First-principles data

compound; symmetry; system; functional; remark; result
ZnCo2Y2; Immm; (100) facet, 6.1-Å-thick slab; HSE06 hybrid DFT; -; computed band gap 0.00 eV
Cu2AgLa8; C2/m; (110) facet, 14.9-Å-thick slab; HSE06 hybrid DFT; -; work function 2.68 eV
AlGa2MgCa; -; (100) slab, approximately 11 Å thick, with In on the outermost Al sites; r2SCAN meta-GGA; -; density of states within about 0.2 eV of the Fermi level 0.377 states/eV per atom
Zn3MgO4; Cc; neutral vacant Zn site (Va_{Zn}) (site 2 of 3), 32-atom simulation cell, with respect to the elemental phases; HSE06 hybrid DFT; doubtful: it includes the strain energy of another functional's geometry; defect formation energy 6.98 eV
Ga3Ni; P4_2/mnm; -; MACE-MPA-0 (machine-learned potential); -; energy of formation -0.23 eV per atom
GaRuMnTa; F-43m; -; PBEsol+SOC; -; "density of states within about 0.2 eV of the Fermi level 0.852 states/eV per atom; largest spin moment on one atom 0.895 μB; largest orbital moment on one atom, in size 0.041 μB"
CoAg3Cu2; P3m1; (11-20) surface, 5.4 Å film; HSE06 hybrid DFT; -; work function 4.00 eV
In4PSb3; R3m; neutral vacant Sb site (Va_{Sb}) (site 2 of 3), 32-atom simulation cell, with respect to the elemental phases; TM; doubtful: it includes the strain energy of another functional's geometry; defect formation energy 2.15 eV
Sn2PbTe3; Immm; -; HSE06 hybrid DFT; -; "computed widest gap near the Fermi level 0.496 eV; computed gap between filled and empty levels 0.496 eV"
OsRb2Cl4Br2; I4/mmm; (100) facet, 10.7-Å-thick slab; DFT (PBEsol); -; "density of states within about 0.2 eV of the Fermi level 0.663 states/eV per atom; spin polarisation near the Fermi level -99.82 %; largest spin moment on one atom 1.342 μB"
BaAlSiF; P4/nmm; -; r2SCAN meta-GGA; -; volume 21.8 Å³ per atom
VGa4O8; C2/m; Sn incorporated on the Ga sublattice (Sn_{Ga}) (4-fold site), substitution level 1/8; HSE06 hybrid DFT; doubtful: it includes the strain energy of another functional's geometry; substitution energy 2.46 eV
CaOBr; C2/m; free-standing 2D crystal, layer count 2; rVV10; -; computed smallest direct gap 2.640 eV
Ga5RhZr3; P-62m; -; HSE06 hybrid DFT; -; density of states within about 0.2 eV of the Fermi level 0.288 states/eV per atom
Mo2NbVO10; P4mm; neutral interstitial O (O_{i}), 28-atom simulation cell, with respect to the elemental phases; r2SCAN meta-GGA; -; defect formation energy -0.70 eV
ZnBa2; I4/mcm; (101) facet, 11.0-Å-thick slab; r2SCAN meta-GGA; -; work function 2.38 eV
Sn3CuSr3; P-1; -; optPBE-vdW; -; density of states within about 0.4 eV of the Fermi level 0.365 states/eV per atom
Cs2MgCl4; I4/mmm; -; HSE06 hybrid DFT; -; energy of formation -2.10 eV per atom
TaWS3Se; Pm; sheet, 2 layers; HSE12+SOC; doubtful; work function 5.73 eV
Cu3NiMg2; R-3m; neutral vacant Cu site (Va_{Cu}), 24-atom simulation cell, with respect to the elemental phases; DFT-LDA; doubtful: it includes the strain energy of another functional's geometry; defect formation energy 1.45 eV
WMo9Ge4Si2; P1; Al substituting for Si (next to 10 Mo), 1 in 4; r2SCAN meta-GGA; -; "lattice constant a 4.947 Å; lattice constant b 7.349 Å; lattice constant c 7.372 Å; mean distance from the doped site to its 10 nearest neighbours 2.719 Å; change in volume per atom 0.528 %"
LaRh3In4; Im-3m; -; r2SCAN meta-GGA; -; energy of formation 0.02 eV per atom
Ca3STe2; P6_3/mmc; neutral Te-on-S antisite defect (Te_{S}), 36-atom simulation cell, with respect to the elemental phases; PET-OMAD-S (machine-learned potential); -; defect formation energy 0.79 eV
TiHfSi; P4/nmm; -; OFR2; -; density of states within about 0.2 eV of the Fermi level 0.814 states/eV per atom